EAM (force field) predicts that TaW6 (001) (space group C2/m) (film 21.1 angstroms in thickness) has a γ_surf of 3.0 J/m².
DFT (PBEsol) predicts that a neutral Sn-on-Zn antisite defect in Ag6ZnSn (space group Pmm2) (32 atoms/cell) has an electronic density of states near the Fermi level (within about 0.4 eV) of 0.278 states/eV per atom.
MACE-MPA-0+D3(BJ) (machine-learned potential) predicts that an atomically thin sheet of Sb4Se3Te3 (space group C2/m) (2 layers thick) has a cleavage energy Ecl of 0.4 J/m².
DFT (LDA) predicts that α-manganese monotelluride (10-10) (space group P6_3/mmc) (film 14.6 angstroms in thickness) (remark: not the ground state) has an E_vac − EF of 4.9 eV. When MnTe (P63/mmc) is measured, the work function is 5.14 eV (film, UPS).